TaCo2Ir (P4/mmm) by DFT (r2SCAN) -> G-modulus 131 GPa, Young's modulus (Y) 337 GPa, Poisson ratio (ν) 0.29, density 15.7 g/cm^3, modulus of hydrostatic compression 258 GPa, A^U 1.2